Simulation summary

Task: estimate the optB88-vdW//rev-vdW-DF2 result for SiH3CH3* → CH3* + SiH3* on tetragonal MoSi2(112) (Si-terminated) with 6.5 Br/nm² preadsorbed (1.24 nm² cell) (remark: the same calculation in rev-vdW-DF2 missed its lab check on clean surfaces' barriers; the surface itself rearranges; the layer rearranges into a higher form than its reference, and a lower one may exist; the layer has a lower arrangement that the search missed).
Answer: reverse activation barrier from the separately adsorbed products 2.66 eV